DFT results

Calculations on interstitial Cl in amorphous InGaZnO4 of low density (4.75 g/cm³) (at a site where it rests at charge -1 as a chloride ion, with Cl bonded to Zn at 2.28 Å, In at 2.83 Å, In at 2.98 Å, Fermi level at the conduction band minimum, against ½Cl2) with HSE06 (relaxed in HSE06) (remark: a learned potential made the glass; not checked against measurements; one site in one model) yield a formation energy (charge -1) of -1.95 eV.